{"compound": "monoclinic In(TeO3)F", "space_group": "P2_1/c, No. 14", "method": "r2SCAN", "calculated band gap E_g [eV]": 3.98}
{"compound": "orthorhombic Be8GeSi2As2Se7", "space_group": "Pmm2, No. 25", "method": "HSE06", "calculated band gap E_g [eV]": 1.66}